shorted metal-ferroelectric-metal structure of Pca2_1 ZrO2(001) with Ti-terminated TiN(111) as top and bottom electrodes, 8 cation planes thick, rock-salt TiN strained to fit the film, abrupt single-domain model, polarization counted from cubic fluorite, with 1 O removed for each outermost cation at its top interface, polarized toward the top interface, planes counted from the interface that the polarization points away from by r2SCAN+rVV10 (remark: not checked against measurements; the film became distorted at an interface) => layer-resolved out-of-plane cation–anion polar shift (cation layer 2) 0.22 Å, layer-resolved out-of-plane cation–anion polar shift (cation layer 3) 0.24 Å, layer-resolved out-of-plane cation–anion polar shift (cation layer 4) 0.24 Å, layer-resolved out-of-plane cation–anion polar shift (cation layer 5) 0.24 Å, layer-resolved out-of-plane cation–anion polar shift (cation layer 6) 0.24 Å, layer-resolved out-of-plane cation–anion polar shift (cation layer 7) 0.20 Å
W/o-Hf0.5Zr0.5O2/W stack in short circuit ((001)-oriented Pca2_1 film, (110)-oriented metal), 8 cation planes thick, ordered alloy, bcc W strained to fit the film, abrupt single-domain model, polarization counted from cubic fluorite, with Zr in place of all the outermost cations at its top interface, polarized away from the top interface, planes counted from the interface that the polarization points away from by r2SCAN+rVV10 (remark: not checked against measurements) => layer-resolved out-of-plane cation–anion polar shift (cation layer 2) 0.29 Å, layer-resolved out-of-plane cation–anion polar shift (cation layer 3) 0.30 Å, layer-resolved out-of-plane cation–anion polar shift (cation layer 4) 0.31 Å, layer-resolved out-of-plane cation–anion polar shift (cation layer 5) 0.31 Å, layer-resolved out-of-plane cation–anion polar shift (cation layer 6) 0.32 Å, layer-resolved out-of-plane cation–anion polar shift (cation layer 7) 0.32 Å
a shorted capacitor of wurtzite Al0.67Sc0.33N (0001) between Mo(110) electrodes, 8 cation planes thick, ordered alloy with zigzag chains of the rarer cation, bcc Mo strained to fit the film, abrupt single-domain model, with 1/3 N removed and 1/3 O added for each outermost cation at its top interface, polarized away from the top interface, planes counted from the interface that the polarization points away from by r2SCAN+rVV10 (remark: not checked against measurements) => layer-resolved out-of-plane cation–anion polar shift (cation layer 2) 0.52 Å, layer-resolved out-of-plane cation–anion polar shift (cation layer 3) 0.52 Å, layer-resolved out-of-plane cation–anion polar shift (cation layer 4) 0.52 Å, layer-resolved out-of-plane cation–anion polar shift (cation layer 5) 0.52 Å, layer-resolved out-of-plane cation–anion polar shift (cation layer 6) 0.52 Å, layer-resolved out-of-plane cation–anion polar shift (cation layer 7) 0.51 Å